DFT results

Formula, Space group, System, Functional, Mean transverse strain ε_trans [%]
BaCu2Al, #166, +1.5% [0001] uniaxial strain, r2SCAN, -0.173